{"compound": "Pt(111) bearing 0.9 terrace F per nm²", "system": "etch step *PtF2 + *F → PtF3(g) (the Pt is an adatom, and takes F from the terrace), 1.07 nm² slab cell", "method": "r2SCAN+rVV10", "remark": "its electronic state is in doubt", "Pt-F separation at the saddle point (bond formed in the reaction) [Å]": 2.19, "platinum-fluorine distance in the transition-state geometry, for the bond that breaks [Å]": 2.49, "lower bound for the TS imaginary mode (magnitude) [cm^-1]": 192}